Simulation summary

compound, space group, observed, method, result
La4NiTi2N7, Immm, -, r2SCAN, density ρ 6.53 g cm⁻³; energy above the convex hull of competing phases 36 meV/atom; cohesive energy 6.02 eV per atom; density of states at the Fermi level 0.17 per eV per atom
Mg2SnPBr3, P-3m1, -, r2SCAN+rVV10, density ρ 4.17 g cm⁻³; energy above the convex hull of competing phases 29 meV/atom; cohesive energy 3.34 eV per atom; density of states at the Fermi level 0.05 per eV per atom
triclinic Cu3HfO5, P-1, -, r2SCAN+U, density ρ 7.67 g cm⁻³; energy above the convex hull of competing phases 78 meV/atom
orthorhombic Co3(AsO4)2, Amm2, "Co3(AsO4)2 (P21/c): density = 5.2 g/cm³ (single crystal, X-ray density, X-ray diffraction)", r2SCAN+U, density ρ 4.99 g cm⁻³
orthorhombic SrZnO, Cmcm, -, r2SCAN, density ρ 5.72 g cm⁻³; energy above the convex hull of competing phases 40 meV/atom; cohesive energy 3.99 eV per atom; density of states at the Fermi level 0.10 per eV per atom
Mo3Fe, Pm-3n, -, PBEsol, density ρ 10.02 g cm⁻³; energy above the convex hull of competing phases 84 meV/atom; density of states at the Fermi level 0.83 per eV per atom
Co23Ni3, P-43m, -, r2SCAN, density ρ 8.95 g cm⁻³; energy above the convex hull of competing phases 77 meV/atom; cohesive energy 4.65 eV per atom; density of states at the Fermi level 0.84 per eV per atom
orthorhombic Cd2BeO3, Pca2_1, -, r2SCAN, density ρ 6.99 g cm⁻³; cohesive energy 4.19 eV per atom
ScHfMnBe, F-43m, -, r2SCAN, density ρ 6.98 g cm⁻³; energy above the convex hull of competing phases 210 meV/atom; cohesive energy 4.29 eV per atom; density of states at the Fermi level 0.87 per eV per atom
tetragonal GeSi2O6, P4_2/mnm, -, r2SCAN, density ρ 5.01 g cm⁻³; energy above the convex hull of competing phases 112 meV/atom; cohesive energy 5.87 eV per atom
triclinic LaPtPO, P-1, -, r2SCAN+rVV10, density ρ 8.67 g cm⁻³; energy above the convex hull of competing phases -3 meV/atom; cohesive energy 6.38 eV per atom; density of states at the Fermi level 0.21 per eV per atom
tetragonal CuMgO2, I4_1/amd, -, r2SCAN+U, density ρ 5.15 g cm⁻³
orthorhombic CaMgRh2O5, Pmc2_1, -, r2SCAN, density ρ 6.04 g cm⁻³; energy above the convex hull of competing phases 40 meV/atom; cohesive energy 5.12 eV per atom
monoclinic Ag2IrGa, P2/m, -, r2SCAN, density ρ 12.77 g cm⁻³; energy above the convex hull of competing phases 86 meV/atom; cohesive energy 4.06 eV per atom; density of states at the Fermi level 0.26 per eV per atom
cubic Re3N4, I-43d, -, r2SCAN, density ρ 11.32 g cm⁻³; cohesive energy 5.68 eV per atom; density of states at the Fermi level 0.665 per eV per atom
GaReI6, P-1, -, r2SCAN+rVV10, density ρ 5.17 g cm⁻³; energy above the convex hull of competing phases 24 meV/atom; cohesive energy 2.75 eV per atom